DFT results

the gas-phase ion-pair formation e⁻ + cod → C8H11⁺ (SMILES [CH]1/C=C\CC/C=C\C1) + H⁻ + e⁻ (parent molecule: 1,5-cyclooctadiene) was studied in r2SCAN-D4//ωB97X-D3(BJ) (remark: not checked against measurements), where its thermodynamic threshold (T = 0 K) equals 9.45 eV.
the gas-phase dissociative ionization e⁻ + SnF4(NHMe2) → SnF4 + HNMe2⁺ + 2 e⁻ was studied in PBE0-D3(BJ)//ωB97X-D3(BJ) (remark: not checked against measurements), where its thermodynamic threshold (T = 0 K) equals 9.45 eV.
An O atom (bonded to 2 Ga and 1 Zn; 3.45 Å from the defect) at interstitial H (charge -1; as H on metal; nearest metals Ga at 1.6 Å, Ga at 2.4 Å, In at 2.4 Å, Zn at 2.5 Å and Zn at 3.2 Å) in amorphous In-Ga-Zn-O (In:Ga:Zn = 1:1:2) was studied in DFT (r2SCAN) (remark: not checked against measurements; a learned potential made the glass; usually not the lowest form at this charge; without the cell's charged background, about 0.2 eV higher per unit of positive charge; with the core hole its sign may differ), where its initial-state O 1s core-level binding energy shift relative to the O average in the defect-free film equals -0.10 eV and its initial-state O 1s core-level binding energy shift relative to the same atom in the defect-free structure equals -0.03 eV.
N_C at the C core of the basal-plane 90° Shockley partial dislocation in SiC (space group P6<sub>3</sub>mc) (4H polytype, Burgers vector 1/3⟨1-100⟩, line along ⟨11-20⟩, glide plane (0001), core structure: glide set, with the double-period reconstruction, one defect per 12.3 Å of line) was studied in DFT (r2SCAN) (remark: not checked against measurements), where its (+1/0) transition level above the bulk valence band maximum for the defect at the dislocation core equals 1.27 eV and its (0/-1) transition level above the bulk valence band maximum for the defect at the dislocation core equals 1.45 eV.
Within RPBE-D3//r2SCAN+rVV10, SiHMe3 adsorbed on hydroxylated α-Al2O3(0001), with 15.3 bridging OH per nm² (coverage 0.73 per nm², intact) (remark: not checked against measurements) is found to have an adsorption energy E<sub>ads</sub> (negative = exothermic) of -0.48 eV.
Within hybrid DFT (HSE06), N on O's site in amorphous Ga2O3 (at an O site originally bonded to Ga at 1.83 Å, Ga at 1.93 Å, Ga at 1.95 Å) (remark: a learned potential made the glass; not checked against measurements, and a related check on crystals missed; one site in one model) is found to have a transition level (-/+) above E<sub>v</sub> of 2.04 eV.
A C atom (in CH3; bonded to 3 H, and to 3 Mo of the surface) of reacted AlMe2Cl (split into CH3AlCl (on Mo and O) and CH3 (on Mo)) on p(2×1)-O/Mo(110) (0.5 ML, threefold hollow) (coverage 0.89 per nm²) was studied in r2SCAN+rVV10 (remark: other products may be lower), where its internuclear distance of the carbon-hydrogen bond equals 1.10 Å, its smallest r(C–Mo) to a substrate atom equals 2.27 Å, its d<sub>max</sub>(C–Mo_surf) equals 2.66 Å and its vertical distance above the highest heavy atom of the adsorbate-free surface equals 0.7 Å.
Dissolved Li in RuAl (space group Pm-3m) (rich limits set by the pure elements or spontaneous vacancies, ignoring other compounds) was studied in optB86b-vdW on r2SCAN geometries (remark: the same calculation in r2SCAN missed its lab check; this route is in doubt), where its equilibrium activation energy for diffusion by the Ru vacancy mechanism, relative to its most stable site (Ru-rich limit) equals 3.70 eV, its equilibrium activation energy for diffusion by the Al vacancy mechanism, relative to its most stable site (Ru-rich limit) equals 5.93 eV, its equilibrium activation energy for diffusion by the Ru vacancy mechanism, relative to its most stable site (Al-rich limit) equals 2.45 eV and its equilibrium activation energy for diffusion by the Al vacancy mechanism, relative to its most stable site (Al-rich limit) equals 9.70 eV.
Within PBE0-D3(BJ)//ωB97X-D3(BJ), the gas-phase dissociative electron attachment e⁻ + SnCl3(dmae) → SnCl3⁻ + dmae (dmae: 2-dimethylaminoethoxo) (remark: not checked against measurements) is found to have a thermodynamic threshold (T = 0 K) of -0.56 eV.
an m-ZrO<sub>2</sub> (010) slab in vacuum (P21/c, 6 cation layers) (with 2 HF taken up on each face per 27 Å² cell) was studied in LDA on r2SCAN+rVV10 geometries (remark: not checked against measurements; sensitive to the arrangement of H), where its vacuum-level difference ΔE<sub>vac</sub> between the two sides (absolute value) equals 0.00 eV.
The reaction Si-O + NH3 → Si-NH2 + H-O of one molecule with one Si-O bond in BPSG (Si<sub>28</sub>B<sub>6</sub>P<sub>4</sub>O<sub>75</sub> model, Si:B:P = 14:3:2) (at one 1.61 Å bond picked as typical, with the attacked Si bonded to 4 O, and the leaving O to 2 Si at an angle of 139° to the bond) was studied in PBE0-D3(BJ) on r2SCAN+rVV10 geometries (remark: barely checked against measurements; the glass is a bond-switching model; probably about 0.2 eV too low, to judge by coupled cluster on molecules; a higher saddle may lie on the way), where its relative TS energy ΔE<sub>TS</sub> (w.r.t. the gas-phase reactant and guest-free glass) equals 1.66 eV and its activation energy relative to the molecule's lowest-energy state next to the bond equals 2.10 eV.
Within r2SCAN+rVV10, a free-standing (11-20) film of 10 cation layers cut from wurtzite (P63mc) GaN (at -2% biaxial strain, bare) (remark: not checked against measurements) is found to have a surface formation energy (mean of both faces, relative to the equally strained crystal) of 2.29 J/m2, an energy relative to the bulk wurtzite (P63mc) phase without strain of 414.6 meV per cation, an energy of the equally strained crystal that it was cut from relative to the bulk wurtzite (P63mc) phase without strain of 21.2 meV per cation and a vacuum-level difference ΔE<sub>vac</sub> between the two sides (absolute value) of 0.00 eV.
Zn on Si's site next to interstitial Cu in diamond cubic Si (space group Fd-3m) (in its lowest form at each charge) was studied in DD-r2SCAN, where its lowest eigenvalue of the elastic dipole tensor in charge state 0 (positive for lattice expansion) equals -0.8 eV, its intermediate eigenvalue of the elastic dipole tensor in charge state 0 (positive for lattice expansion) equals 5.2 eV and its largest principal value of the elastic dipole tensor in charge state 0 (positive for lattice expansion) equals 8.8 eV.
the gas-phase reaction PH2Cl → PH2 + Cl was studied in a collision-limit estimate on PBE0-D3(BJ) (remark: not checked against measurements), where its common logarithm of an upper bound on the high-pressure-limit rate constant in s⁻¹ at 200 °C equals -19.6, its common logarithm of an upper bound on the high-pressure-limit rate constant in s⁻¹ at 300 °C equals -13.3 and its common logarithm of an upper bound on the high-pressure-limit rate constant in s⁻¹ at 400 °C equals -8.9.
Within hybrid DFT (HSE06), interstitial H near the interface of amorphous HfO2 on amorphous In3GaZn2O8 (0.8 Å into the amorphous In3GaZn2O8 from interface 2, bonded to 1 O at charge +1, bonded to 1 In at charge -1) (remark: one site in one model; one charge is only metastable; this method missed its lab check; includes rebonding) is found to have a ΔQ (+1/-1) of 10.3 amu^½ Å.
Within rev-vdW-DF2, diffusion of the Si self-interstitial along the coincidence interface of tetragonal MoSi2(110) with two sheets of graphene (matched at 4:13 surface cells, rotated by 13.9°, graphene strained by 2.1% and 1.8%) (remark: the same calculation in r2SCAN missed its lab check; an idealized interface) is found to have an energy of the defect at the boundary minus that of the same defect in bulk MoSi<sub>2</sub> of -4.51 eV.
one H2 molecule on free-standing graphene with a divacancy whose 4 rim atoms are replaced by N was studied in RPBE-D3(0) on r2SCAN+rVV10 geometries (remark: r2SCAN+rVV10 missed its lab check on the few such cases measured; the molecule can also react with the sheet), where its adsorption energy at the physisorption minimum (negative for binding) equals -0.116 eV.
Within DFT (r2SCAN), a random wurtzite Ga0.917B0.083N alloy is found to have an average Bader charge of Ga of 1.66 e, an average Bader charge of B of 2.19 e and an average Bader charge of N of -1.71 e.
Within r2SCAN molecular dynamics, the recoil ejection of N from the surface of clean AlN(10-10) (kick along the outward normal to the N atom, which has 3 N-Al bonds to the surface and is outermost, 0.93 nm² cell at 0 K) (remark: not checked against measurements) is found to have an estimated outward kinetic energy of the ejected N atom after a recoil of 11.28 eV of 0.77 eV and an estimated outward kinetic energy of the ejected N atom after a recoil of 12.87 eV of 2.89 eV.
CH<sub>3</sub>CHCHC* → CH<sub>2</sub>CHCHC* + H* on Ir(111) was studied in RPBE//rev-vdW-DF2, where its E<sub>a</sub> from the adsorbed reactant equals 0.84 eV.
Within optB86b-vdW on r2SCAN geometries, a substitutional Pd impurity at the Al site (Pd<sub>Al</sub>) in CuAl<sub>2</sub> (space group I4/mcm) (remark: not checked against measurements) is found to have a Pd impurity formation energy, referenced to bulk Pd and bulk Al of -0.50 eV.
Within PBE0-D3(BJ), gaseous Pt(EtCp)Me3 is found to have a shortest Pt-C bond in the coordination sphere of the central atom of 2.051 Å, a d<sub>max</sub>(Pt-C), center to ligand of 2.328 Å, a partial charge on the central Pt from IAO population analysis of 1.02 e and a net Bader charge on the Pt center of 0.53 e.
the reaction Si(SiH<sub>3</sub>)F<sub>2</sub>-SiH<sub>3</sub> + H2O (Si-Si cleavage, aqueous, Si cluster model) (3 further explicit waters, in pure water, an alternative to the lowest path found, associative path) was studied in PBE0-D3(BJ)/SMD//B3LYP-D4 (remark: this method missed its lab check), where its overall free-energy barrier ΔG‡ (25 °C, largest climb from the reactants or any earlier minimum) equals 80.6 kJ mol⁻¹.
Within optB88-vdW//rev-vdW-DF2, the reaction Rh(MeCp)* + H* → Rh* + MeCpH* on Rh(211) (MeCpH: 1-methylcyclopentadiene) (remark: this method puts whole depositions too far uphill) is found to have a ΔE of reaction with adsorbates at infinite separation of 0.29 eV.